First-principles data

We ran r²SCAN on intermetallic Zr₆MnAl₂ in P6̄2m, no. 189 and found that its bulk modulus is 88 GPa.
We ran r2SCAN+rVV10 on antifluorite K2Se in Fm-3m and found that its bulk modulus is 19 GPa.
We ran r²SCAN on Ag₂Te₄O₁₁ in P1̄, no. 2 and found that its bulk modulus is 92 GPa.
When La₈P₃NTe₄ in R3̄m, no. 166 is calculated with r2SCAN+rVV10, the bulk modulus is 72 GPa.
When the platinum rhodium selenide Pt₃Rh₂Se₁₀ in P3̄m1, no. 164 is calculated with r2SCAN+rVV10, the bulk modulus is 55 GPa.
We ran r²SCAN on the titanium germanide TiGe in Pnma, no. 62 and found that its bulk modulus is 136 GPa.
When LaY4P5 in Immm is calculated with r²SCAN, the bulk modulus is 86 GPa.
When the potassium gadolinium telluride KGdTe₂ in R3̄m, no. 166 is calculated with r2SCAN+rVV10, the bulk modulus is 31 GPa.
We ran r²SCAN on intermetallic Zr₂TiAu in Ama2, no. 40 and found that its bulk modulus is 126 GPa.
When rocksalt BaO is calculated with r2SCAN+rVV10, the bulk modulus is 79 GPa. As measured, BaO (Fm-3m) has a bulk modulus of 74.06 GPa (298 K, isothermal).
We ran r2SCAN+rVV10 on (H₃O)Ag(HSO₄)₂ in P2₁/c, no. 14 and found that its bulk modulus is 33 GPa.
We ran r²SCAN on Mg₂BN₂Br in C2/c, no. 15 and found that its bulk modulus is 74 GPa.